DFT results

HfZrO4 (P-4m2), -3% uniaxial strain along [001], other dimensions held / GW (G0W0 from LDA) / calculated lowest direct band-gap energy E_dir 5.908 eV
In2AlAs2Sb (Imm2) / PET-OMat-S (machine-learned potential) / bulk modulus B0 49 GPa